Calculated properties

| Crystal | Space group | System | Method | Remark | Result |
|---|---|---|---|---|---|
| MgPo (11-28) | P63/mmc, No. 194 | - | r2SCAN+rVV10 | - | IP 4.95 eV |
| FeTi4Ge2TaO16 | C2/m, No. 12 | - | r2SCAN+U | without LO-TO splitting | maximum zone-center phonon frequency (no LO-TO splitting) 846 cm-1 |
| Mg2CdCl6 | P42/mnm, No. 136 | temperature: 300 | PET-OMAD, anharmonic (SCPH), static frequency at 300 K, on a structure that the potential relaxed and DFT didn't | - | lowest static optical phonon frequency at Γ (SCPH, ML potential, 300 K) 23 cm-1 |
| Zr2TaBeB5 | P3m1, No. 156 | - | r²SCAN | - | 300 K resistivity of 8-nm-wide square nanowires calculated with the r²SCAN functional 34.7 μΩ cm |
| Y2MoO6 | C2/c | - | r²SCAN | - | G 57 GPa; Young's modulus of elasticity 149 GPa |
| Li2YAg2Te4 | P-3m1, No. 164 | - | optB86b-vdW | - | magnetic moment 0.00 μB per atom |
| CuCoO2 | C2/m, No. 12 | - | r²SCAN | - | energy of the first peak relative to the first inflection point 0.4 eV |
| Cd2(CN2)S | P-4m2, No. 115 | wavelength: 248, thickness: 2000, diameter: 50, bias: 3, gap: HSE06, bands: semilocal | AMSET (on r2SCAN's bands) | - | electron mobility (μe) in the PD 29.0 cm2/V·s; hole mobility in the photodiode 11.4 cm2/V·s |
| Pb2TiO4 (221) | P42/mbc, No. 135 | - | r²SCAN | perhaps lowered by a distortion | γ_surf 0.50 J m⁻² |
| Li2BaW2O8 | C2/c, No. 15 | - | HSE06 | - | calculated band-gap energy 6.60 eV |
| Be2SnGeP4 | P2221, No. 17 | - | r²SCAN | - | calculated band-gap energy 1.10 eV |
| ZnBeTe2 (112) | P-4m2, No. 115 | - | r2SCAN+rVV10 | - | γ_surf 0.49 J m⁻² |
| FeTaO4 | Cmmm | temperature: 300 | Boltzmann equation in PET-OMat, on a structure that the potential relaxed and DFT didn't | - | off-diagonal fraction κOD/κL at 300 K (phonon Boltzmann transport, MLFF) 2.98 %; fraction of the scattering of heat-carrying phonons arising from four-phonon (4ph) processes at 300 K in a Boltzmann transport calculation with a machine learning interatomic potential (MLIP) 8.3 %; Λ at κ_cum/κL = 0.5 (MLP-based phonon BTE, 300 K) 21.0 nm; a-axis lattice thermal conductivity at 300 K (BTE, machine-learned potential) 6.17 W/mK; b-axis lattice thermal conductivity at 300 K (machine-learned interatomic potential, phonon BTE) 12.11 W/mK; κL,c(300 K) from MLIP + phonon BTE 20.46 W/mK |
| PbTiO3 | R3m | (11-20) surface | r²SCAN | - | γ_surf 0.94 J m⁻² |
| Os2Ir3 | R-3m | - | r²SCAN | - | magnetic moment 0.00 μB per atom |
| RaCu2O4 | Cmmm | - | Boltzmann equation in r2SCAN+U | - | relative contribution of phonon coherences to the lattice thermal conductivity at 300 K (BTE, r2SCAN+U) 2.28 %; r2SCAN+U anisotropy ratio (max/min) of the lattice thermal conductivity at 300 K 6.8; smallest eigenvalue of the κ_lat tensor (r2SCAN+U, T = 300 K) 3.63 W/mK; mean phonon Γ/ω (r2SCAN+U, 300 K) 1.5 %; average lattice thermal conductivity at 300 K from the Boltzmann transport equation with r2SCAN+U 11.05 W/mK |